Simulation summary

Task: estimate the r2SCAN result for CaZnPtGe2 [I-4m2].
Answer: ρ0λ along c 14.91 10⁻¹⁶ Ω m²

Task: estimate the r2SCAN result for SrCuGa [P63/mmc].
Answer: ρ0λ along c 12.07 10⁻¹⁶ Ω m²

Q: What does r2SCAN give for Pd3Cu2In [P-6m2]?
A: The ρ0λ along c is 19.60 10⁻¹⁶ Ω m².

Q: What does PBEsol+D3(BJ) give for Be [P63/mmc]?
A: The ρ0λ along c is 23.98 10⁻¹⁶ Ω m².

Q: What does r2SCAN give for BaCa4Mg [P4/mmm]?
A: The ρ0λ along c is 23.24 10⁻¹⁶ Ω m².

Task: estimate the r2SCAN result for Nb3Pd [P4/mmm].
Answer: ρ0λ along c 8.124 10⁻¹⁶ Ω m² and relative total energy (Pm-3n phase taken as zero) 62.65 meV/atom

Q: What does r2SCAN give for BaCuSn [P4/nmm]?
A: The ρ0λ along c is 332.8 10⁻¹⁶ Ω m².

Task: estimate the r2SCAN result for Cd3Sb2 [P-3m1].
Answer: ρ0λ along c 37.97 10⁻¹⁶ Ω m²

Q: What does r2SCAN give for Y3Au2Zn [P4/mmm]?
A: The ρ0λ along c is 15.64 10⁻¹⁶ Ω m².

Q: What does PBEsol give for NbRuCu [P63/mmc] (constrained to the NbRuIr lattice)?
A: The ρ0λ along c is 12.37 10⁻¹⁶ Ω m².

Q: What does PBEsol give for SrPd2Sn2 [I4/mmm]?
A: The ρ0λ along c is 12.76 10⁻¹⁶ Ω m².

Q: What does r2SCAN give for SrAuSn [P63/mmc] (constrained to the BaAuSn lattice)?
A: The ρ0λ along c is 53.56 10⁻¹⁶ Ω m².

Task: estimate the r2SCAN result for Mg2Zr3Cu [P4/mmm].
Answer: ρ0λ along c 47.66 10⁻¹⁶ Ω m²

Task: estimate the r2SCAN result for CaRuNiSi2 [I-4m2] (on the lattice of CaRuPtSi2).
Answer: ρ0λ along c 14.53 10⁻¹⁶ Ω m²

Task: estimate the r2SCAN result for Ti3InGa2 [P4/mmm].
Answer: ρ0λ along c 44.22 10⁻¹⁶ Ω m²

Q: What does PBEsol give for ZnNi [R-3m]?
A: The ρ0λ along c is 5.950 10⁻¹⁶ Ω m².

Q: What does PBEsol give for Ir3InAl2 [P4/mmm] (on the lattice of Ni3InAl2)?
A: The ρ0λ along c is 22.95 10⁻¹⁶ Ω m².

Q: What does r2SCAN give for ordered Ba0.5Sr0.5Zn2 [P6/mmm]?
A: The ρ0λ along c is 27.78 10⁻¹⁶ Ω m².

Q: What does PBEsol give for CdZnSn [P63mc]?
A: The ρ0λ along c is 10.94 10⁻¹⁶ Ω m².

Q: What does r2SCAN give for Hf2GeAs3 [P-4m2] (remark: doubtful)?
A: The ρ0λ along c is 55.57 10⁻¹⁶ Ω m².

Q: What does PBEsol give for Ag2NiAl3 [P4/mmm] (constrained to the Rh2NiAl3 lattice)?
A: The ρ0λ along c is 14.54 10⁻¹⁶ Ω m².

Task: estimate the PBEsol result for LaIr3Ge2 [P6/mmm].
Answer: ρ0λ along c 7.081 10⁻¹⁶ Ω m²

Q: What does r2SCAN give for Ca3CuSn2 [P4/mmm]?
A: The ρ0λ along c is 39.15 10⁻¹⁶ Ω m².

Q: What does PBEsol give for Zr3MoAu2 [P4/mmm] (on the lattice of Zr3MoRh2)?
A: The ρ0λ along c is 12.20 10⁻¹⁶ Ω m².